Task: estimate the r2SCAN result for an extra Ir atom in amorphous Ni50Zr50 (relaxed from the largest voids, mean over sites) (remark: not checked against measurements; a learned potential made the glass).
Answer: solution energy referenced to bulk Ir -1.26 eV and solution energy at the easiest hop's saddle against bulk Ir -0.33 eV

Task: estimate the optB86b-vdW on r²SCAN geometries result for a substitutional Co impurity at the N site (CoN) in tetragonal Mo2N (dimolybdenum nitride) [I41/amd] (chemical potentials bounded by the elemental phases or spontaneous vacancy formation, competing compounds not considered) (remark: not checked against measurements; the host's order may not be its lowest; the perfect host can distort, which makes this less sure).
Answer: defect formation energy of dissolved Co, Mo-rich chemical potentials, bulk Co reference 3.55 eV and defect formation energy of dissolved Co, N-rich chemical potentials, bulk Co reference 4.05 eV

Q: What does r2SCAN give for a substitutional Cu impurity at the C site (CuC) in hexagonal MoC (molybdenum monocarbide) [P-6m2] (chemical potentials bounded by the elemental phases or spontaneous vacancy formation, competing compounds not considered) (remark: not checked against measurements)?
A: The defect formation energy of dissolved Cu, Mo-rich chemical potentials, bulk Cu reference is 5.22 eV and the defect formation energy of dissolved Cu, C-rich chemical potentials, bulk Cu reference is 5.65 eV.

Q: What does r2SCAN give for Ag in an interstitial position (Ag_i) in tetragonal Ta4N5 [I4/m] (remark: not checked against measurements)?
A: The solution energy of Ag relative to bulk Ag is 4.45 eV.